First-principles data

C25H31O2Rh [P1] by r2SCAN+rVV10 => heat of formation -0.12 eV/atom
CaMg6O8Zn [P4/mmm] by r²SCAN => electron band mass 0.36 m₀
In3Ni [Cmcm] by r²SCAN => CIE L* 86, CIELAB red-green coordinate a* 2, CIELAB b* (+ yellow, − blue) 1, CIELAB chroma 2
Hf2Ti4Ga3N3 [C2/c] by r²SCAN => Hf 5d orbital occupancy per atom 2.7, centroid of the occupied Hf 5d PDOS (EF = 0) -3.16 eV, Ti 3d orbital occupancy per atom 2.7, centroid of the occupied Ti 3d PDOS (EF = 0) -2.64 eV, Ga 4s orbital occupancy per atom 1.1, centroid of the occupied Ga 4s PDOS (EF = 0) -6.72 eV
CuGa4La2Pd3 [P-4m2] by r²SCAN => mean atoms-in-molecules (AIM) charge on La 1.59 e, mean atoms-in-molecules (AIM) charge on Pd -1.02 e, mean atoms-in-molecules (AIM) charge on Cu -0.39 e, mean atoms-in-molecules (AIM) charge on Ga 0.07 e
Te3Tl2 [C2/c] by r2SCAN+rVV10 => Pugh's ratio B/G 2.43, longitudinal sound velocity vL 2.25 km s⁻¹, vt 1.16 km s⁻¹, average sound velocity 1.30 km s⁻¹, Debye temperature (ΘD) 120 K, minimum lattice thermal conductivity 0.25 W/m-K
NbTiZr6 [I4/mmm] by r²SCAN => ρ × λ (worst axis) 21.3 ×10⁻¹⁶ Ω m²
Sr3PdZn [P21/m] by r²SCAN => shortest Pd–Zn distance 2.56 Å, shortest Sr–Pd distance 3.10 Å